According to r²SCAN+rVV10, a Zn₂AsI(2 1 1) slab in #122 has a surface energy per unit area of 0.55 J/m2.

At the r2SCAN meta-GGA level, a GaHf₄C₂(1 3 0) slab in #63 shows a surface energy per unit area of 1.94 J/m2.

At the r2SCAN meta-GGA level, a Ga₃O₇P(314̄2) slab in #160 (remark: may be polar) shows a surface energy per unit area of 1.55 J/m2.

At the r2SCAN meta-GGA level, a Zn₈Pd₄Li(1 0 0) slab in #139 shows a surface energy per unit area of 1.08 J/m2.

At the r2SCAN meta-GGA level, a La₅Si₃(101̄0) slab in #193 shows a surface energy per unit area of 0.90 J/m2.

According to r2SCAN meta-GGA, the (111) surface of BaTaO3 in Pm-3m has a surface energy per unit area of 1.47 J/m2.

According to r2SCAN meta-GGA, a Mo₃Y₂Si₄(1 1 0) slab in #14 has a surface energy per unit area of 1.97 J/m2.

According to DFT (PBEsol), a Nb₂CP(101̄0) slab in #194 has a surface energy per unit area of 2.11 J/m2.

At the r2SCAN meta-GGA level, a Ni₃MnGe₂(112̄0) slab in #194 shows a surface energy per unit area of 1.43 J/m2.

According to r2SCAN meta-GGA, a Cd₈Pd₄Li(3 1 0) slab in #139 has a surface energy per unit area of 0.90 J/m2.

According to r2SCAN meta-GGA, the (010) surface of η2-CuAl in C2/m has a surface energy per unit area of 1.40 J/m2.

At the r2SCAN meta-GGA level, an Y₈CN₃(101̄7) slab in #166 shows a surface energy per unit area of 1.25 J/m2.

According to r2SCAN meta-GGA, a FeSi-type RuSi(1 1 0) slab has a surface energy per unit area of 2.38 J/m2.

At the r²SCAN+rVV10 level, an In₂SrP₂(213̄0) slab in #194 shows a surface energy per unit area of 0.94 J/m2.

At the r2SCAN meta-GGA level, the (210) surface of La2ZnO4 in Pnma shows a surface energy per unit area of 0.67 J/m2.

At the r2SCAN meta-GGA level, the (310) surface of Sc2MgGa2 in P4/mbm shows a surface energy per unit area of 1.38 J/m2.

According to r2SCAN meta-GGA, the (311) surface of Y5ZrN6 in C2/m has a surface energy per unit area of 1.20 J/m2.